According to DD-PBE0 on HSE06 geometries, a substitutional Sc impurity at the Ga site neighboring an interstitial F atom (Sc_Ga–F_i) in GaN (gallium mononitride) (charge 0, spin 1/2, about Cs symmetry, nucleus: Sc with 1 F at 1.94 Å and 4 N at 2.04 to 2.46 Å, part of the defect, 3.12 Å from the atom with the most spin) (remark: transition-metal guests' couplings missed their lab check; this charge is never the stable one) has an isotropic ⁴⁵Sc hyperfine coupling constant A_iso of -7.76 MHz and a b(⁴⁵Sc) (where A∥ = a + 2b) of 0.70 MHz.